## Cd4ZnBeS6 [Cm]
PET-OMAD-S+D3(BJ) (machine-learned potential) results
shear modulus (VRH average): 23.36 GPa
aggregate Young's modulus Y (VRH): 63.24 GPa
highest zone-center phonon frequency of the computed cell: 531.0 cm⁻¹
enthalpy of mixing ΔH_mix from the Cmc21 end members BeCd2S3 and ZnCd2S3: 3.263 meV/atom
Poisson's ratio from the Hill-averaged bulk and shear moduli: 0.353
longitudinal acoustic velocity (polycrystalline average): 4.668 km/s

## Sr4Br3ClI4 [P1]
rVV10 results
shear modulus (VRH average): 6.08 GPa
aggregate Young's modulus Y (VRH): 15.99 GPa
highest zone-center phonon frequency of the computed cell: 172.0 cm⁻¹
Poisson's ratio from the Hill-averaged bulk and shear moduli: 0.315
harmonic average of the effective mass of holes over crystal directions: 0.916 m0

## Ga4Ta2Zr [I4/mmm]
MACE-MPA-0 (machine-learned potential) results
shear modulus (VRH average): 66.89 GPa
aggregate Young's modulus Y (VRH): 173.6 GPa
elastic stiffness c11: 228.4 GPa
elastic stiffness c12: 120.3 GPa
elastic stiffness c13: 84.59 GPa
elastic stiffness c33: 250.3 GPa

## sodium hexafluorotitanate (Na2TiF6) [P-31m]
PET-MAD-S 1.6 (machine-learned potential) results
shear modulus (VRH average): 25.84 GPa
aggregate Young's modulus Y (VRH): 66.17 GPa
elastic stiffness c11: 73.87 GPa
elastic stiffness c12: 30.18 GPa
elastic stiffness c13: 40.36 GPa
elastic stiffness c33: 87.87 GPa

## Rh2FeSc3 [P4/mmm]
DFT-HSE06 results
remark: doubtful
shear modulus (VRH average): 28.17 GPa
aggregate Young's modulus Y (VRH): 78.02 GPa
elastic stiffness c11: 145.5 GPa
elastic stiffness c12: 129.0 GPa
elastic stiffness c13: 72.89 GPa
elastic stiffness c33: 176.1 GPa

## BaLaZnNbO6 [P1]
SevenNet-0 (machine-learned potential) results
shear modulus (VRH average): 44.32 GPa
aggregate Young's modulus Y (VRH): 118.8 GPa
Poisson's ratio from the Hill-averaged bulk and shear moduli: 0.340
longitudinal acoustic velocity (polycrystalline average): 5.352 km/s
speed of sound (shear waves, polycrystal): 2.634 km/s
Debye characteristic temperature from elastic data: 367.2 K

## InSc2N3 [P-3m1]
DFT-r2SCAN results
shear modulus (VRH average): 129.7 GPa
aggregate Young's modulus Y (VRH): 321.0 GPa
elastic stiffness c11: 409.4 GPa
elastic stiffness c12: 111.9 GPa
elastic stiffness c13: 97.60 GPa

## alpha-B [R-3m]
DFT-r2SCAN results
shear modulus (VRH average): 209.7 GPa
aggregate Young's modulus Y (VRH): 474.7 GPa
elastic stiffness c11: 463.2 GPa
elastic stiffness c12: 111.5 GPa
elastic stiffness c13: 40.60 GPa
expt.: B (amorphous): Young's modulus 440 GPa (in tension); B (phase not stated): shear modulus 180 GPa (vapour-deposited filament with thin tungsten boride core, amorphous to extremely fine-grained)

## LiSbS [P21/m]
DFT-PBEsol results
shear modulus (VRH average): 21.22 GPa
aggregate Young's modulus Y (VRH): 51.93 GPa
Poisson's ratio from the Hill-averaged bulk and shear moduli: 0.224
longitudinal acoustic velocity (polycrystalline average): 3.897 km/s
speed of sound (shear waves, polycrystal): 2.325 km/s
Debye characteristic temperature from elastic data: 270.7 K

## Sn2HfSiO8 [Imm2]
PET-MAD-S 1.6 (machine-learned potential) results
shear modulus (VRH average): 109.7 GPa
aggregate Young's modulus Y (VRH): 282.7 GPa
Poisson's ratio from the Hill-averaged bulk and shear moduli: 0.289
longitudinal acoustic velocity (polycrystalline average): 7.189 km/s
speed of sound (shear waves, polycrystal): 3.917 km/s
Debye characteristic temperature from elastic data: 583.6 K

## Mg4SrRb [F-43m]
PET-OMAD-S (machine-learned potential) results
shear modulus (VRH average): 12.01 GPa
aggregate Young's modulus Y (VRH): 29.82 GPa
elastic stiffness c11: 34.51 GPa
elastic stiffness c12: 11.58 GPa
elastic stiffness c44: 12.39 GPa
Poisson's ratio from the Hill-averaged bulk and shear moduli: 0.241

## Mg3Zn2Se2Te3 [Imm2]
SevenNet-0 (machine-learned potential) results
shear modulus (VRH average): 14.96 GPa
aggregate Young's modulus Y (VRH): 40.12 GPa
Poisson's ratio from the Hill-averaged bulk and shear moduli: 0.341
longitudinal acoustic velocity (polycrystalline average): 3.857 km/s
speed of sound (shear waves, polycrystal): 1.893 km/s
Debye characteristic temperature from elastic data: 204.6 K

## Zn2Sc2Ba [Cmmm]
PET-OMat-S (machine-learned potential) results
shear modulus (VRH average): 12.72 GPa
aggregate Young's modulus Y (VRH): 32.71 GPa
Poisson's ratio from the Hill-averaged bulk and shear moduli: 0.285
longitudinal acoustic velocity (polycrystalline average): 3.105 km/s
speed of sound (shear waves, polycrystal): 1.701 km/s
Debye characteristic temperature from elastic data: 188.1 K

## TaTi3C2 [R-3m]
MACE-MPA-0 (machine-learned potential) results
shear modulus (VRH average): 54.26 GPa
aggregate Young's modulus Y (VRH): 146.4 GPa
elastic stiffness c11: 335.0 GPa
elastic stiffness c12: 111.1 GPa
elastic stiffness c13: 86.46 GPa
elastic stiffness c33: 237.6 GPa

## MoNb5CN5 [P3m1]
PET-OMat-S (machine-learned potential) results
shear modulus (VRH average): 187.1 GPa
aggregate Young's modulus Y (VRH): 467.0 GPa
elastic stiffness c11: 538.3 GPa
elastic stiffness c12: 176.7 GPa
elastic stiffness c13: 169.4 GPa
elastic stiffness c33: 692.0 GPa

## K4SSe [C2/m]
r2SCAN+rVV10 results
shear modulus (VRH average): 8.37 GPa
aggregate Young's modulus Y (VRH): 22.37 GPa
Poisson's ratio from the Hill-averaged bulk and shear moduli: 0.337
longitudinal acoustic velocity (polycrystalline average): 3.667 km/s
speed of sound (shear waves, polycrystal): 1.820 km/s